DFT results

BEEF-vdW predicts that CdHfF6 (P-3) has an average electron effective mass of 1.30 m0.

GGA-PBEsol gives a 2D sheet of S3TeW2 (remark: doubtful) an average electron effective mass of 0.48 m0.

r²SCAN predicts that cubic CaSiO3 perovskite (Pm-3m) (at 3 GPa) has an average electron effective mass of 0.39 m0.

r²SCAN gives Au2Cl8CsK (C2, monoclinic) (remark: doubtful) an average electron effective mass of 6.77 m0.

rVV10 predicts that C6H8N8O8 (C2/m, monoclinic) (at a pressure of 3 GPa) has an average electron effective mass of 1.31 m0.

HSE gives α′-gallium sesquisulfide (Cc, monoclinic) (sheared by +2.25% between the [001] and [010] axes) an average electron effective mass of 0.28 m0.

GLLB-SC gives ScOF (Pmmn) (remark: doubtful) an average electron effective mass of 2.22 m0.

HISS gives silver thiogallate (R-3m, rhombohedral) (sheared by +2.25% between the [11-20] and [1-100] axes) an average electron effective mass of 0.32 m0.